First-principles data

r2SCANh predicts that Cs2NaSb (P63/mmc) has a computed band gap Eg of 1.2 eV. HSE06 gives Cs₄Pb₂Sn₃ (#4) a computed band gap Eg of 1.1 eV.